Computed values

compound; symmetry; system; method; remark; electron effective mass m* [m0]
GeHf2O6; C222; -2% biaxial strain in the (100) plane; PW91; -; 0.66
half-Heusler HfPtGe; -; -; DFT-PBE; doubtful; 0.26